Calculated properties

At the HISS level, BrClFH3Pb in Pnma shows an electron effective mass of 1.39 electron masses.
At the MACE-MPA-0 (machine-learned potential) level, CoGa5La in P4/mmm shows a volume of 18.9 Å³ per atom.
At the SevenNet-l3i5 (machine-learned potential) level, Eu2HgSeTe2 in I4/mmm shows a formation energy of -1.17 eV per atom.
At the DFT-PBEsol level, NaAu3MnTe4 in P-43m (remark: doubtful) shows a density of states within about 0.2 eV of the Fermi level of 0.354 states/eV per atom.
According to PET-OMat-S (machine-learned potential), BaBiHZn in P3m1 has an elastic constant C44 of 24.76 GPa, a Poisson's ratio (Hill average) of 0.228, a longitudinal speed of sound in a polycrystal of 3.125 km/s, a transverse speed of sound in a polycrystal of 1.854 km/s and an elastic Debye temperature of 208.3 K.
According to DFT-r2SCAN, Ba2GeS2Se2 in P21/m (on the lattice of Ba2SiSe2S2) has an electron effective mass of 0.59 electron masses.
According to DFT (LDA), NbSiV2 in Ama2 (+0.5% biaxial strain in the (100) plane) has a density of states within about 0.2 eV of the Fermi level of 1.421 states/eV per atom.
According to rVV10, Hf2S8TaZr in P3m1 has a bulk modulus of 41 GPa.
At the DFT (LDA) level, Br2Ga in Cm shows a calculated band gap of 2.74 eV.
At the DFT-PBEsol level, Co2Fe2Pd3 in R3m shows a volume of 12.7 Å³ per atom.
At the PET-OMat-S (machine-learned potential) level, Co4NiS8V in R3m shows a formation energy of -0.54 eV per atom.
According to PET-OMAD-S (machine-learned potential), AgAsSr in P-6m2 has a bulk modulus of 53 GPa.
According to SOGGA, Ag2GaIn6 in P-3m1 has a formation energy of 0.04 eV per atom.
According to DFT-PBEsol, Sr2Cu2CdGe3 in Amm2 (remark: without LO-TO splitting) has a highest zone-center phonon of 205 cm⁻¹.
At the DFT-PBEsol level, Se6SrW2 in C2/m (remark: doubtful) shows an electron effective mass of 0.63 electron masses.
According to HSE06+D3(BJ), C4H12I2CuN20 in P4nc has a formation energy of -0.01 eV per atom.